First-principles data

DFT-r2SCAN gives a $\mathrm{H_{i}}^{0}$ center in tetragonal La$_2$ScZn (P4mm) (32-atom cell) a largest shift of a host atom of 0.135 Å.